Simulation summary

The reaction HfCp(NMe2)3 → C11H22HfN3* + H* (by C-H scission; HfCp(NMe2)3 = (cyclopentadienyl)tris(dimethylamido)hafnium) at a full inhibitor layer of methanethiol (bound by MeSH → CH3S* + ½ H2; 8.1 per nm²), less one molecule per cell, on clean W(110) (1.48 nm² supercell, gas pressure 10 Pa) was studied in transition-state theory on rev-vdW-DF2//r²SCAN+rVV10 (remark: not checked against measurements; a product has no bond to the surface, and might desorb; an unconfirmed saddle; the reference layer relaxed to a lower form; with estimated vibrations), where its log10 of the backward rate constant (s⁻¹) at 250 °C equals 1.5. The reaction Ru(dmbd)(CO)3 → C9H9O3Ru* + H* (by C-H scission; Ru(dmbd)(CO)3 = tricarbonyl(2,3-dimethylbutadiene)ruthenium) at a full inhibitor layer of aniline (bound by aniline → C6H6N* + ½ H2; 1.9 per nm²) on bare Ru(0001) (1.57 nm² cell, gas at 10 Pa) was studied in transition-state theory on r²SCAN+rVV10 (remark: not checked against measurements; an unconfirmed saddle; other bonds change too; with estimated vibrations), where its log10 of the backward rate constant (s⁻¹) at 250 °C equals 8.2 and its lg of the reactive collision probability at the surface at 250 °C equals 0.0. The reaction [C11H19O2]* + HfCl4 → Cl* + [C11H19O2]HfCl3* at a full inhibitor layer of 2,2,6,6-tetramethyl-3,5-heptanedione (enol) (bound by Hthd + OH* → C11H19O2* + H2O; 1.7 per nm²) on non-crystalline HfO2 with 6.7 surface OH groups per square nanometer (1.19 nm² supercell, gas pressure 10 Pa) was studied in transition-state theory on ωB97M-V//r²SCAN+rVV10 (remark: not checked against measurements; an unconfirmed saddle; in the adsorbed product the ligand only bridges to the surface; one patch of a glass that a learned potential made; with estimated vibrations), where its log10 of the backward rate constant (s⁻¹) at 250 °C equals 4.4. The reaction O-H* + MoOCl4 → O-MoOCl3* + HCl at a full inhibitor layer of acetylacetone (enol) (bound by Hacac + OH* → C5H7O2* + H2O; 3.6 per nm²) on amorphous Al2O3 with 7.2 OH per nm² (1.11 nm² cell, gas at 10 Pa) was studied in transition-state theory on HSE06-D3(BJ)//r²SCAN+rVV10 (remark: not checked against measurements; a product has no bond to the surface, and might desorb; from a constrained structure, not a true saddle; one patch of a glass that a learned potential made; the slab has a lower form; with estimated vibrations), where its log10 of the backward rate constant (s⁻¹) at 400 °C equals 10.9. Within transition-state theory on r²SCAN+rVV10, the reaction Ru(dmbd)(CO)3 → Ru(dmbd)(CO)2* + CO* (Ru(dmbd)(CO)3 = tricarbonyl(2,3-dimethylbutadiene)ruthenium) at a full inhibitor layer of pyridine (bound by pyridine → C5H4N* + ½ H2; 4.5 per nm²), less one molecule per cell, on bare TiN(100) surface (1.78 nm² supercell, gas pressure 10 Pa) (remark: not checked against measurements; with estimated vibrations) is found to have a log10 of the backward rate constant (s⁻¹) at 250 °C of 5.0.